DFT results

Crystal  Space group  Case  Method  Remark  Result
FeCo4PdPt5Cu  Pm  -  HISS  doubtful: the cell isn't fully relaxed  near-Fermi-level density of states (DOS, window half-width ≈ 0.4 eV) 0.247 states/eV per atom; spin polarization around the Fermi energy -23.01 %; highest spin moment of any atom 3.567 μ_B
YLaAsSb  R3m  neutral antisite As on the Sb sublattice, 28-atom supercell  DFT-LDA  -  near-Fermi-level density of states (DOS, window half-width ≈ 0.4 eV) 0.174 states/eV per atom
Ti  P6/mmm  Bi substituting for Ti (11-fold site), 1 in 36  DFT (r2SCAN)  -  near-Fermi-level density of states (DOS, window half-width ≈ 0.4 eV) 1.071 states/eV per atom
SnSi2Ge3  P21  neutral antisite Sn on the Ge sublattice (next to 1 Si and 3 Sn), 24-atom supercell  hybrid DFT (HSE06)  -  near-Fermi-level density of states (DOS, window half-width ≈ 0.4 eV) 0.070 states/eV per atom
YAg5  F-43m  -  hybrid DFT (HSE06)  -  near-Fermi-level density of states (DOS, window half-width ≈ 0.4 eV) 0.446 states/eV per atom
Ba4Ru3O10  Cmce  N substituting for O (site 1 of 4), 1 in 20  DFT (r2SCAN)  -  near-Fermi-level density of states (DOS, window half-width ≈ 0.4 eV) 0.327 states/eV per atom; spin polarization around the Fermi energy -47.59 %; cell spin magnetic moment 5 μ_B; highest spin moment of any atom 0.826 μ_B
Cu2Ni5Ti  I4/mmm  neutral Cu vacancy, 32-atom supercell  hybrid DFT (HSE06)  -  near-Fermi-level density of states (DOS, window half-width ≈ 0.4 eV) 0.441 states/eV per atom
rock-salt zirconium nitride  Fm-3m  -  rev-vdW-DF2  -  near-Fermi-level density of states (DOS, window half-width ≈ 0.4 eV) 0.316 states/eV per atom
C15 Cr2Nb  -  Al substitutional on Nb, substituted fraction x = 1/8  DFT (r2SCAN)  -  near-Fermi-level density of states (DOS, window half-width ≈ 0.4 eV) 0.795 states/eV per atom
Sn4Fe4Ru3OsZr4  P-43m  -  DFT (PBEsol)  -  near-Fermi-level density of states (DOS, window half-width ≈ 0.4 eV) 0.357 states/eV per atom; mixing energy relative to ZrRuFeSn and ZrOsFeSn in the P-43m structure 0.720 meV/atom
Pt2Ru3La8  P-1  neutral Ru vacancy (6-fold site), 26-atom supercell  hybrid DFT (HSE06)  -  near-Fermi-level density of states (DOS, window half-width ≈ 0.4 eV) 0.618 states/eV per atom
CuAu-type IrNb  -  Cr substitutional on Nb, substituted fraction x = 1/16  DFT (PBEsol)  -  near-Fermi-level density of states (DOS, window half-width ≈ 0.4 eV) 0.782 states/eV per atom
ZrAu  P4/nmm  -  DFT (r2SCAN)  -  near-Fermi-level density of states (DOS, window half-width ≈ 0.4 eV) 0.509 states/eV per atom
NiNb3Se6  P6322  Co substitutional on Ni, substituted fraction x = 1/4  BEEF-vdW  not the ground state  near-Fermi-level density of states (DOS, window half-width ≈ 0.4 eV) 0.585 states/eV per atom; spin polarization around the Fermi energy 1.36 %; cell spin magnetic moment 7.085 μ_B; highest spin moment of any atom 1.804 μ_B
Co9Ir5  P3m1  Ni substitutional on Ir (site 5 of 5), doped with 20% nickel  OFR2  -  near-Fermi-level density of states (DOS, window half-width ≈ 0.4 eV) 1.113 states/eV per atom; spin polarization around the Fermi energy -21.79 %; cell spin magnetic moment 17.08 μ_B; highest spin moment of any atom 1.778 μ_B
BiZr  P4/nmm  -  DFT (r2SCAN)  -  near-Fermi-level density of states (DOS, window half-width ≈ 0.4 eV) 0.535 states/eV per atom
spinel VMg2O4  -  Zr substitutional on Mg, substituted fraction x = 1/8  DFT (PBEsol)  -  near-Fermi-level density of states (DOS, window half-width ≈ 0.4 eV) 0.358 states/eV per atom; spin polarization around the Fermi energy 99.74 %; cell spin magnetic moment 6 μ_B; highest spin moment of any atom 1.251 μ_B
Ga3CuIr4La2  P-4m2  -  DFT (PBEsol)  -  near-Fermi-level density of states (DOS, window half-width ≈ 0.4 eV) 0.482 states/eV per atom
Ga2Rh3Ca  P6/mmm  neutral Ga vacancy, 36-atom supercell  hybrid DFT (HSE06)  -  near-Fermi-level density of states (DOS, window half-width ≈ 0.4 eV) 0.412 states/eV per atom
Cu14Au19Pt2  P1  close dopant pair  SOGGA  -  near-Fermi-level density of states (DOS, window half-width ≈ 0.4 eV) 0.323 states/eV per atom
Al6PtRh5  C2/m  Cd substitutional on Al (next to 6 Al, 2 Pt and 6 Rh), substituted fraction x = 1/18  BEEF-vdW  -  near-Fermi-level density of states (DOS, window half-width ≈ 0.4 eV) 0.354 states/eV per atom
Nb2SnPtS8  -  neutral antisite Pt on the Nb sublattice (site 2 of 2) in a sheet, 36-atom supercell  optB88-vdW  -  near-Fermi-level density of states (DOS, window half-width ≈ 0.4 eV) 0.270 states/eV per atom
Pd3Ca2Si  R-3m  Ge substitutional on Si, doped with 25% germanium  AM05  -  near-Fermi-level density of states (DOS, window half-width ≈ 0.4 eV) 0.370 states/eV per atom
Mo4WV3  P4/mmm  neutral W vacancy, 32-atom supercell  hybrid DFT (HSE06)  -  near-Fermi-level density of states (DOS, window half-width ≈ 0.4 eV) 0.589 states/eV per atom
SnPt2Y2  P4/mbm  -  DFT (r2SCAN)  -  near-Fermi-level density of states (DOS, window half-width ≈ 0.4 eV) 0.484 states/eV per atom
ZrNbGa  P4/nmm  neutral Ga-on-Zr antisite, 24-atom cell  DFT (r2SCAN)  -  near-Fermi-level density of states (DOS, window half-width ≈ 0.4 eV) 0.685 states/eV per atom
Co3Ir4Fe  C2/m  Ru substitutional on Ir, substituted fraction x = 1/16  hybrid DFT (HSE06)  -  near-Fermi-level density of states (DOS, window half-width ≈ 0.4 eV) 0.553 states/eV per atom; spin polarization around the Fermi energy 8.29 %; cell spin magnetic moment 47.69 μ_B; highest spin moment of any atom 3.541 μ_B
Fe4MnSc  F-43m  Al substitutional on Fe, substituted fraction x = 1/16  r2SCAN+rVV10  -  near-Fermi-level density of states (DOS, window half-width ≈ 0.4 eV) 0.916 states/eV per atom; spin polarization around the Fermi energy -55.62 %; cell spin magnetic moment 47.79 μ_B; highest spin moment of any atom 3.802 μ_B
SrFeCr2O8  P-3  -  DFT (PBEsol)  -  near-Fermi-level density of states (DOS, window half-width ≈ 0.4 eV) 0.265 states/eV per atom; spin polarization around the Fermi energy -97.42 %; highest spin moment of any atom 3.417 μ_B
Ir12TiHf3  P4/mmm  neutral C interstitial, 32-atom supercell  DFT (PBEsol)  -  near-Fermi-level density of states (DOS, window half-width ≈ 0.4 eV) 0.555 states/eV per atom
Al3FeTi3Si2  P-62m  vanadium substitutional on Ti, doped with 11.1% vanadium  MS0  -  near-Fermi-level density of states (DOS, window half-width ≈ 0.4 eV) 0.682 states/eV per atom
W3Mo3Al2  R32  -  OFR2  -  near-Fermi-level density of states (DOS, window half-width ≈ 0.4 eV) 0.406 states/eV per atom